First-principles data

## zinc-blende SiGe (space group F-43m), Fe on Si's site, an ordered alloy, charge -2, spin 2, about Td symmetry, nucleus: Fe with 4 Ge at 2.43 Å, part of the defect and with the most spin
HSE06 results
remark: transition-metal guests' couplings missed their lab check; the orbital term is left out, and may be large
principal ⁵⁷Fe hyperfine value (smallest in size): -7.79 MHz
principal ⁵⁷Fe hyperfine value (middle in size): -7.79 MHz
principal ⁵⁷Fe hyperfine value (largest in size): -7.79 MHz
core-polarization part of the isotropic ⁵⁷Fe hyperfine coupling: -29.3 MHz

## unpassivated (110) face of rutile-structured SnO<sub>2</sub>, ordered monolayer of the amine C8H19N (R-NH2 → RNH2*, R = octyl), 4.66 molecules per nm², 2 per cell
optB88-vdW on rev-vdW-DF2 geometries results
remark: this kind of calculation missed its lab check; sensitive to the slab's thickness; such changes were mostly too negative; not every molecule is bonded to the surface
change in work function on coating (the step in the vacuum level, with no band bending): -2.10 eV